Calculated properties

crystal & space group & case & theory & remark & result \\
\hline
TiNbMo₂ & C2/m & +1.5% shear deformation between [001] and [010] & r²SCAN & - & DOS within ~0.2 eV of EF 1.054 states/eV per atom; mean Fermi velocity ⟨vF⟩ 4.707 10⁵ m/s; total energy per atom referenced to zero strain 0.783 meV per atom; shear stress component 1.032 GPa \\
RbCuInN2 & P-4m2 & - & GGA-PBEsol & - & DOS within ~0.2 eV of EF 0.903 states/eV per atom \\
Nb₂CO & P-6m2 & at 15 GPa & GGA-PBE & - & DOS within ~0.2 eV of EF 0.124 states/eV per atom \\
GeVCSn & R3m & - & rev-vdW-DF2 & - & DOS within ~0.2 eV of EF 0.594 states/eV per atom; mean Fermi velocity ⟨vF⟩ 5.043 10⁵ m/s \\
ordered NbAs₀.₂₅P₀.₇₅ & Pmm2 & [010] axis strained uniaxially by -0.75% & GGA-PBEsol & doubtful & DOS within ~0.2 eV of EF 0.132 states/eV per atom \\
tantalum(IV) sulfide & - & sheet & GGA-PBEsol & - & DOS within ~0.2 eV of EF 0.735 states/eV per atom; in-plane ⟨Y2D⟩ 107.1 N/m \\
Ti3Sb & Pm-3n & -2% uniaxial strain along [110] & GGA-PBE & - & DOS within ~0.2 eV of EF 1.669 states/eV per atom; total energy per atom referenced to zero strain 1.027 meV per atom; uniaxial stress (tension positive) -1.232 GPa \\
Ni₃Pd & P-6m2 & - & r²SCAN & - & DOS within ~0.2 eV of EF 1.699 states/eV per atom; mean Fermi velocity ⟨vF⟩ 2.193 10⁵ m/s; electron spin polarization in an energy window around EF -81.64 %; maximum atom-resolved spin moment 0.821 μB \\
ZnGeN2 & P-6m2 & - & optB88-vdW & - & DOS within ~0.2 eV of EF 0.491 states/eV per atom \\
Cu4Al3 & C2/m & -1% biaxial strain in the (001) plane & r²SCAN & - & DOS within ~0.2 eV of EF 0.225 states/eV per atom; total energy per atom referenced to zero strain 0.950 meV per atom; direction-averaged in-plane stress σip (positive for tension) -1.683 GPa \\
ordered PdGe₀.₂₅Si₀.₇₅ & Pm & under biaxial strain of +2.4% in the (001) plane & GGA-PBE & - & DOS within ~0.2 eV of EF 0.247 states/eV per atom; total energy per atom referenced to zero strain 10.11 meV per atom; direction-averaged in-plane stress σip (positive for tension) 4.297 GPa \\
antiperovskite ZnCNi₃ & - & constrained to the MgCNi₃ lattice & GGA-PBE & - & DOS within ~0.2 eV of EF 0.862 states/eV per atom; maximum atom-resolved spin moment 0.000 μB \\
Ti4CN2 & I4/mmm & - & vdW-DF-cx & - & DOS within ~0.2 eV of EF 0.601 states/eV per atom \\
Ta₂NbCN₂ & Pm & uniaxial [010] strain of +2.25%, laterally clamped & GGA-PBEsol & - & DOS within ~0.2 eV of EF 0.224 states/eV per atom \\
Ca2LaCP & P4mm & at 6 GPa & LDA & - & DOS within ~0.2 eV of EF 0.313 states/eV per atom \\
TiSi & Cmmm & - & GGA-PBEsol & - & DOS within ~0.2 eV of EF 0.570 states/eV per atom \\
Li2VSe2 & P-4m2 & - & GGA-PBEsol & - & DOS within ~0.2 eV of EF 0.463 states/eV per atom; electron spin polarization in an energy window around EF 98.99 %; maximum atom-resolved spin moment 2.354 μB \\
Ni₄MnCu₃ & I4/mmm & - & GGA-PBE & - & DOS within ~0.2 eV of EF 0.965 states/eV per atom; electron spin polarization in an energy window around EF -32.41 %; maximum atom-resolved spin moment 3.257 μB \\
terbium monotelluride & P-6m2 & - & GGA-PBE & - & DOS within ~0.2 eV of EF 3.295 states/eV per atom; mean Fermi velocity ⟨vF⟩ 0.714 10⁵ m/s; electron spin polarization in an energy window around EF -66.31 %; maximum atom-resolved spin moment 5.698 μB \\
BiFeO2S & Pmm2 & - & optB88-vdW & - & DOS within ~0.2 eV of EF 0.483 states/eV per atom; electron spin polarization in an energy window around EF -19.64 %; maximum atom-resolved spin moment 2.842 μB \\
LaTi2S4I & P4/mmm & on the lattice of YTi2S4I & r²SCAN & - & DOS within ~0.2 eV of EF 0.476 states/eV per atom \\
Fe₃Ni₄ & C2/m & - & GGA-PBE & - & DOS within ~0.2 eV of EF 0.957 states/eV per atom; electron spin polarization in an energy window around EF -65.17 %; maximum atom-resolved spin moment 2.675 μB \\
NiAs-type titanium(II) telluride & - & - & LDA & - & DOS within ~0.2 eV of EF 0.694 states/eV per atom \\
CsCl-type LaZn & - & - & r²SCAN & - & DOS within ~0.2 eV of EF 1.008 states/eV per atom; mean Fermi velocity ⟨vF⟩ 4.051 10⁵ m/s \\
niobium mononitride & Fm-3m & - & WC & - & DOS within ~0.2 eV of EF 0.481 states/eV per atom \\
PtAuGe₂ & Pnnm & - & GGA-PBE & - & DOS within ~0.2 eV of EF 0.362 states/eV per atom \\
Ru3Ir & Pmm2 & +0.75% biaxial strain in the (010) plane & LAK & - & DOS within ~0.2 eV of EF 0.788 states/eV per atom; mean Fermi velocity ⟨vF⟩ 5.973 10⁵ m/s \\
TiTa₂W₂Cr & C2/m & [100] axis strained uniaxially by +1.2% & GGA-PBEsol & - & DOS within ~0.2 eV of EF 0.440 states/eV per atom; total energy per atom referenced to zero strain 1.915 meV per atom; uniaxial stress (tension positive) 3.183 GPa \\
TiTaAlC & P-3m1 & +3% biaxial strain parallel to (0001), zero out-of-plane strain & rev-vdW-DF2 & - & DOS within ~0.2 eV of EF 0.306 states/eV per atom \\
TiTaGeSi₃ & C2 & under biaxial strain of -1.2% in the (100) plane & GGA-PBE & - & DOS within ~0.2 eV of EF 0.264 states/eV per atom; total energy per atom referenced to zero strain 4.978 meV per atom; direction-averaged in-plane stress σip (positive for tension) -4.479 GPa \\
ordered In₀.₅Ga₀.₅O & P-6m2 & - & PBE+D3(BJ) & doubtful & DOS within ~0.2 eV of EF 0.092 states/eV per atom \\
ordered Ta₀.₅Nb₀.₅Co₃ & P4/mmm & [100] axis strained uniaxially by -1% & GGA-PBEsol & - & DOS within ~0.2 eV of EF 0.986 states/eV per atom; total energy per atom referenced to zero strain 1.116 meV per atom; uniaxial stress (tension positive) -2.868 GPa \\